[DFT (PBEsol)] tetragonal Al1 Li1 Mg2 Se4 (#82): lowest optical phonon at the zone centre (negative if imaginary) = 73.75 cm⁻¹, mean electronic relative permittivity = 4.942, long-wavelength refractive index (mean over directions) = 2.223, birefringence (extraordinary less ordinary index) = -0.006
[SevenNet-l3i5 (machine-learned potential)] tetragonal Al1 Co1 Si1 (#129): highest zone-centre vibration of the computed cell = 381.4 cm⁻¹
[DFT (PBEsol)] tetragonal Cu1 Hf1 Mo1 (#129) (remark: without LO-TO splitting): highest zone-center phonon frequency = 278 cm-1
[vdW-DF2] rhombohedral In4 P4 S1 Zn1 (#160): calculated band gap = 0.00 eV
[PBEsol0] trigonal Ir1 K1 S2 (#164): volume = 19.7 Å³/atom
[PET-OMat-S+D3(BJ) (machine-learned potential)] tetragonal Ba1 Cs1 P1 (#129): volume = 42.0 Å³/atom
[hybrid DFT (HSE06)] cubic Ir1 Mg1 Ta1 Zn1 (#216): bulk modulus = 179 GPa
[OFR2] AgSn2 (Fm-3m) (remark: doubtful): density of states within about 0.2 eV of the Fermi level = 0.514 states/eV per atom, mean Fermi velocity = 10.45 10⁵ m/s